DFT results

Crystal, System, Functional, Remark, Result
InP, "C–P complex (CP–PIn), energetically preferred configuration in each charge state", HSE, -, "relaxation volume (charge 0) -36.7 Å³; slope of the formation energy with tensile biaxial strain in the (001) plane (charge 0, minimum over orientations) 127 meV/%; slope of the formation energy with tensile biaxial strain in the (001) plane (charge 0, maximum over orientations) 158 meV/%; slope of the formation energy with tensile strain under uniaxial stress along [110] (charge 0, minimum over orientations) 44 meV/%; slope of the formation energy with tensile strain under uniaxial stress along [110] (charge 0, maximum over orientations) 105 meV/%"
amorphous In-Ga-Zn oxide (In:Ga:Zn = 2:1:1), "O atom (bonded to 4 In; 2.25 Å from the defect) at interstitial H (charge -1; as H on metal; nearest metals In at 1.8 Å, In at 2.1 Å, In at 2.8 Å, Ga at 3.1 Å and In at 3.2 Å)", HSE06 on r2SCAN geometries, such values missed their lab check; a learned potential made the glass; usually not the lowest form at this charge, quadrupole coupling C_Q of ¹⁷O 2.32 MHz
MgO, "Rh substituting for Mg (RhMg), N↑ − N↓ equivalent to 0 μB at q = +1 and 1 μB at q = 0", HSE, "such barriers missed their lab check, and real ones can be far lower", Marcus capture barrier (electron capture at charge +1) 0.21 eV; classical capture barrier from the configuration-coordinate curves (hole capture at charge 0) 0.93 eV; Marcus capture barrier (hole capture at charge 0) 0.67 eV
gas-phase protolysis Ru(Me-amd)2(CO)2 + CH3OH → Ru(Me-amd)(CH3O)(CO)2 + HMe-amd, "HMe-amd: N,N'-dimethylacetamidine, Me-amd: N,N'-dimethylacetamidinate", transition-state theory with Eckart tunneling on r2SCAN-D4//ωB97X-D3(BJ), the same calculation in ωB97M-V missed its lab check on rates, "log10 of the rate constant in cm³ molecule⁻¹ s⁻¹ (100 °C, high-pressure limit) -20.8; log10 of the rate constant in cm³ molecule⁻¹ s⁻¹ (200 °C, high-pressure limit) -18.1; log10 of the rate constant in cm³ molecule⁻¹ s⁻¹ (300 °C, high-pressure limit) -17.2; log10 of the rate constant in cm³ molecule⁻¹ s⁻¹ (400 °C, high-pressure limit) -16.8"
orthorhombic (Pca2_1) Hf₀.₅Zr₀.₅O₂(001) ferroelectric capacitor with Ti-terminated TiN(111) electrodes at zero bias, "8 cation planes thick, ordered alloy, rock-salt TiN strained to fit the film, abrupt single-domain model, polarization counted from cubic fluorite, with 1/2 O removed and 1/2 N added for each outermost cation at its top interface, polarized toward the top interface, planes counted from the interface that the polarization points away from", r2SCAN+rVV10, not checked against measurements; the film became distorted at an interface, density of states at the Fermi level in cation plane 7 0.025 per eV per cation; density of states at the Fermi level in cation plane 8 0.17 per eV per cation
NiCp(NO) adsorbed on Al/Ni-terminated NiAl(110) precovered with 22.4 Ni per nm², supercell area of 0.94 nm², RPBE//rev-vdW-DF2, "the same calculation in rev-vdW-DF2 missed its lab check on clean surfaces; the surface itself rearranges; the layer rearranges into a higher form than its reference, and a lower one may exist; an adsorbed state may be short-lived; it binds differently on the clean surface", change in adsorption energy from the clean surface (positive if weaker) -2.18 eV
free-standing (001) slab of monoclinic (P21/c) ZrO₂ with 6 cation layers, "2 × 1 lateral supercell, no passivation, In_Zr ×2 and V_O ×1 per 54 Å² cell, dopants in the outermost cation plane", r2SCAN+rVV10, this method missed its lab check; the doped film is only metastable with the dopants in the middle, segregation energy from the film's middle (negative if favorable) -0.783 eV per In
"BPSG (Si₂₈B₆P₄O₇₅ model, Si:B:P = 14:3:2)", "reaction Si-O + HCl → Si-Cl + H-O of one molecule with one Si-O bond, for one representative 1.61 Å Si–O bond, attacked Si coordinated by 4 O, leaving O by 2 Si, Si–O–Si angle 147°", PBE0-D3(BJ) on r2SCAN+rVV10 geometries, not checked against measurements; the glass is a bond-switching model, energy of the molecule beside the bond before it reacts (relative to the free gas and the empty glass) -0.38 eV
metathesis reaction SiH₂Br₂ + AlH₃ → SiH₃Br + AlH₂Br in the gas phase, -, ωB97X-D3(BJ), -, Si-H distance (new bond in the first product) 1.48 Å; Si-H Mayer bond order (new bond in the first product) 0.95; Hirshfeld charge on the Si in the first product 0.31 e; Al-Br distance (new bond in the second product) 2.25 Å; Al-Br Mayer bond order (new bond in the second product) 1.18; Hirshfeld charge on the Al in the second product 0.49 e
gas-phase ligand exchange Ga(CH3)3 + Si(CH3)3(N(CH3)2) → Ga(N(CH3)2)(CH3)2 + Si(CH3)4, -, ωB97M-V//ωB97X-D3(BJ), not checked against measurements, reaction enthalpy at 298 K -9.1 kJ/mol; Gibbs energy of reaction at 100 °C and 1 bar 0.9 kJ/mol; Gibbs energy of reaction at 200 °C and 1 bar 2.8 kJ/mol; Gibbs energy of reaction at 300 °C and 1 bar 4.6 kJ/mol; Gibbs energy of reaction at 400 °C and 1 bar 6.2 kJ/mol
hydroxylated wz-ZnO(0001) (5.6 μ-OH nm⁻²), "C atom (in C3H10NOSn; bonded to 3 H and Sn) of the adsorbed product of the step O-SnMe(NMe2)2* + H2O → O-SnMe(NMe2)(OH)* + HNMe2 (earlier: SnMe(NMe2)3 binds at O-H and loses NMe2 as HNMe2), adsorbed at a surface density of 0.92 × 10¹⁴ per cm²", PBEsol ΔSCF on r2SCAN+rVV10 geometries, not checked against measurements; the slab has an unscreened polarization field; the product may have lower forms, core-level C 1s binding-energy shift (relative to C bonded to 3 H and Sn in gaseous SnMe(NMe2)3) -2.16 eV
non-crystalline In-Ga oxide of metal composition In:Ga = 2:1, "O atom (bonded to 3 In and 1 Ga; 3.24 Å from the defect) at an O vacancy holding one H (charge -1; as H on metal; the missing O was bonded to 2 In and 1 Ga; nearest metals Ga at 1.8 Å, In at 2.0 Å, In at 2.4 Å, In at 3.4 Å and In at 3.5 Å)", LAK on r2SCAN geometries, "such values missed their lab check; a learned potential made the glass; it may ionize in a larger cell; metals trap two of the electrons, and in HSE06 such forms are almost never as stable as charge +1; includes a lasting rearrangement of the glass", quadrupole coupling C_Q of ¹⁷O 3.90 MHz
Mn at the Σ9 (221)[11̄0] symmetric tilt grain boundary in bcc Mo, "substituted for Mo, areal solute concentration 3.36 atoms/nm²", LDA + Landauer transport, the same calculation in r2SCAN missed its lab check on pure metals' clean boundaries; the functionals differ widely on the added resistance; what a magnetic solute adds depends strongly on the functional; the functionals differ on the solute's moment; may not be converged; its magnetic state is unsure, specific resistance of one spin channel alone (spin up) 1.49 fΩ m²; specific resistance of one spin channel alone (spin down) 1.49 fΩ m²
4-atom In nanocluster on the (101) face of α-cristobalite SiO₂ carrying 2.4 Me3SiO groups/nm² and 2.4 OH groups/nm², without surface reaction, r2SCAN+rVV10, this method missed its lab check; may include a change of the surface itself; an atom lies within the surface; the flat form isn't level, energy of the heaped or upright form less the flat-lying form -0.21 eV
"tin-doped HfO₂ in the polar Pca2_1 phase, Sn on 6.25% of cation sites", "uniform switching with polar-spacer interchange, (001) film, ε_biax = 0%, one quasirandom Hf₃₀Sn₂O₆₄ cell", r²SCAN, the same calculation in r2SCAN+rVV10 missed its lab check; real films switch at far lower fields, intrinsic coercive field from the path's steepest slope (forward) 16.9 MV/cm; intrinsic coercive field from the path's steepest slope (backward) 17.1 MV/cm
"layered hexagonal phase of AlN containing lithium at 2.08% and silicon at 4.17% of the cation sites, constrained to stay flat", "cell and ions relaxed to zero stress, single Al₄₅Si₂LiN₄₈ SQS cell", r2SCAN+rVV10, -, effective coordination number of Al 4.7; mean bond length of Al 1.942 Å; effective coordination number of Si 4.5; mean bond length of Si 1.832 Å; effective coordination number of Li 4.8; mean bond length of Li 2.060 Å